First-principles data

1. TiAu2Al (space group Fm-3m, #225): r²SCAN atomic volume 16.5 Å3/atom
2. InGa2TeSe2 (space group Cm, #8), freestanding sheet, 2 monolayers: r2SCAN+D3(BJ) mean nearest-neighbour distance 2.531 Å, separation of the outermost nuclei along the surface normal 13.74 Å, mean interlayer distance 8.418 Å
3. marcasite-type NiSe2 (space group Pnnm): LDA D(E) averaged from about 0.2 eV below to about 0.2 eV above EF 0.596 states/eV per atom
4. BaIrRhSi2 (space group I-4m2, #119): r²SCAN cell parameter a 4.117 Å, c-axis lattice parameter 12.14 Å, ρ 7.883 g cm⁻³, mean nearest-neighbour distance 2.585 Å, shortest interatomic distance 2.367 Å
5. ZrTaIr2 (space group P4/mmm), Ru substituting for Ir, 1 in 16: PET-OMat-S (machine-learned potential) ΔE_sub 0.49 eV
6. InGa5AlAs7 (space group R3m, #160), neutral V(As) center (site 4 of 7), supercell of 42 atoms: AM05 (remark: doubtful) total magnetization of the cell 0.111 μB, max. atomic spin moment ms 0.016 μB
7. MnPdAl2 (space group P4/mmm), (110) surface, 6.0 Å film: PET-OMat-S (machine-learned potential) surface energy 1.50 J m-2
8. Ca2Au2PSb (space group P3m1, #156): PBEsol D(E) averaged from about 0.2 eV below to about 0.2 eV above EF 0.123 states/eV per atom, Hill-averaged shear modulus GH 30.83 GPa, Hill-averaged Young's modulus 79.01 GPa, c11 148.7 GPa, c12 83.92 GPa, c13 29.76 GPa
9. InGa3TeSe3 (space group Cm, #8), freestanding sheet, 2 monolayers: r2SCAN+D4 cleaving energy 0.21 J m-2
10. Li2TiTeO6 (space group R3), Cd substituting for Li (3-fold site), 1 in 8: r²SCAN (remark: doubtful) ΔE_sub 3.16 eV
11. In5P3AsSb (space group Cm, #8), neutral V(P) center (site 3 of 3), vs. pure elements, 30 atoms/cell: r²SCAN E_f 2.85 eV
12. Hf2NiCu3Al2 (space group P3m1, #156), Sc(Hf) center (14-fold site), 1/8 substitution: r²SCAN D(E) averaged from about 0.4 eV below to about 0.4 eV above EF 0.411 states/eV per atom